Within r2SCAN, V$_{3}$Rh$_{4}$Zn [Pmma, no. 51] is found to have a formation energy from the elements of -0.42 eV/atom. Within r2SCAN, Hf$_{10}$Sn$_{7}$ [P-31m, no. 162] is found to have a real permittivity ε′ at 633 nm of 3.6 and an imaginary part of the dielectric function at 633 nm of 18. Within HSE06, Na$_{2}$HfTeO$_{6}$ [R-3, no. 148] is found to have a calculated minimum direct band gap of 4.98 eV, a calculated SOC-corrected band gap of 4.86 eV and a calculated lowest direct energy gap with spin–orbit effects of 4.98 eV. Within r2SCAN, GdCoSi$_{3}$ [I4mm, no. 107] is found to have an average atomic basin volume of gadolinium from Bader analysis of 16.1 Å^3, an average atomic basin volume of cobalt from Bader analysis of 14.9 Å^3 and an average atomic basin volume of silicon from Bader analysis of 15.7 Å^3. Within r2SCAN, Pt$_{3}$Sb [Cmmm, no. 65] is found to have a DOS at E$_{F}$ of 0.60 per eV per atom. Within r²SCAN+SOC, Na$_{2}$CrHf$_{2}$S$_{6}$ [C2/m, no. 12] is found to have an anisotropy constant K of 0.045 MJ/m³ and a MCA energy of 0.066 meV per magnetic atom. BaNdCuO2(BO3) [P4bm] was studied in r2SCAN, where its electron effective mass m$_{n}$* (density of states) equals 1.8 m₀, its electron effective density of states (Nc) at room temperature equals 6.1e+19 cm^-3, its energy separation to the next conduction band of the same spin equals 3.48 eV, its hole mass equals 0.60 m₀, its density-of-states mass m$_{d}$* for holes equals 2.4 m₀ and its valence-band effective DOS at room temperature equals 9.1e+19 cm^-3. Within r2SCAN, EuMgZnN2 [P3m1] is found to have a net magnetic moment μ of 1.40 Bohr magnetons per atom. CaPdAuSn [F-43m, no. 216] was studied in r2SCAN, where its formation energy from the elements equals -0.62 eV/atom. Hf3Fe8Sn [R3m] was studied in r2SCAN, where its nearest-neighbour spacing d(Fe–Fe) equals 2.47 Å, its closest Hf–Fe contact distance equals 2.88 Å and its closest Fe–Sn contact distance equals 2.90 Å. Within r2SCAN, VPtSi [Pnma, no. 62] is found to have a number of electrons in occupied 3d states per V atom of 3.9, a VBM-referenced center of mass of the occupied V 3d partial DOS of -1.75 eV, a number of electrons in occupied 5d states per Pt atom of 8.9, a VBM-referenced center of mass of the occupied Pt 5d partial DOS of -4.93 eV, a number of electrons in occupied 3p states per Si atom of 3.1 and a VBM-referenced center of mass of the occupied Si 3p partial DOS of -4.62 eV. Cu3Ag [P21/m] was studied in r2SCAN, where its average atomic basin volume of copper from Bader analysis equals 12.1 Å^3 and its average atomic basin volume of silver from Bader analysis equals 15.6 Å^3.